Simulation summary

compound, space group, theory, vibrational frequency with the highest IR intensity [cm-1], intensity of the strongest infrared line [km/mol], combined IR intensity of all vibrational modes [km/mol], max. polar LO freq. [cm-1]
orthorhombic calcium bismuth vanadium oxide CaBiVO5, "Pbca, orthorhombic", r²SCAN, 708, 951, 7509, 949